Calculated properties

With B2GP-PLYP-D3(BJ)//ωB97X-D3(BJ), we obtain for the gas-phase dissociative ionization e⁻ + As(SiMe3)Cl2 → As(SiMe3)Cl⁺ (rearranged) + Cl + 2 e⁻ (remark: not checked against measurements) a thermodynamic threshold energy at 0 K of 10.96 eV.

Calculations on the gas-phase dissociative ionization e⁻ + Ir(acac)(chd) → Ir(acac)⁺ + chd + 2 e⁻ (acac: acetylacetonato, chd: 1,3-cyclohexadiene) with B2GP-PLYP-D3(BJ)//ωB97X-D3(BJ) (remark: not checked against measurements) yield a thermodynamic threshold energy at 0 K of 11.55 eV.

With B2GP-PLYP-D3(BJ)//ωB97X-D3(BJ), we obtain for the gas-phase reaction e + ZnCl(NC4H8) → NC4H8⁺ + ZnCl⁻ + e (ion-pair formation, rearranged cation) (ligand: pyrrolidino) (remark: not checked against measurements) a thermodynamic threshold energy at 0 K of 5.92 eV.

With r²SCAN-D4//ωB97X-D3(BJ), we obtain for dissociative electron attachment to gas-phase BClI yielding BCl⁻ + I (remark: not checked against measurements) a thermodynamic threshold energy at 0 K of 2.13 eV.

With CCSD(T)//ωB97X-D3(BJ), we obtain for dissociative electron ionisation of an isolated AgCl(CO) molecule into AgCl⁺, neutral CO and 2 outgoing electrons (remark: not checked against measurements) a thermodynamic threshold energy at 0 K of 11.03 eV.

With r²SCAN-D4//ωB97X-D3(BJ), we obtain for the gas-phase dissociative electron attachment e⁻ + InMe(NH3) → In(NH3) + CH3⁻ (remark: not checked against measurements) a thermodynamic threshold energy at 0 K of 2.19 eV.

With PBE0-D3(BJ)//ωB97X-D3(BJ), we obtain for the gas-phase ion-pair formation e⁻ + POCl2 → PCl2⁺ + O⁻ + e⁻ (remark: not checked against measurements) a thermodynamic threshold energy at 0 K of 12.10 eV.

With CCSD(T)//ωB97X-D3(BJ), we obtain for the gas-phase dissociative electron attachment e⁻ + RuOF2 → RuOF + F⁻ (remark: not checked against measurements; some of this molecule's thresholds have a large triples correction; a ground state's spin is unsure) a thermodynamic threshold energy at 0 K of 0.85 eV.